Simulation summary

Q: What does harmonic transition-state theory on r2SCAN+rVV10//rev-vdW-DF2 give for the reaction cyclo[CH2CH2CH2CHCH]* → cyclo[CH2CH2CHCHCH]* + H* on Si-terminated ZrSi2(021) (axes c < a < b) (remark: the same calculation in rev-vdW-DF2 missed its lab check on barriers)?
A: The decadic logarithm of the forward rate coefficient in s⁻¹ at 200 °C is 1.7, the decadic logarithm of the forward rate coefficient in s⁻¹ at 300 °C is 3.8, the decadic logarithm of the forward rate coefficient in s⁻¹ at 400 °C is 5.2, the log10 of the backward rate constant in site⁻¹ s⁻¹ at 300 °C and unit coverages is 2.9 and the log10 of the reaction probability per gas-surface collision at 300 °C is -1.5.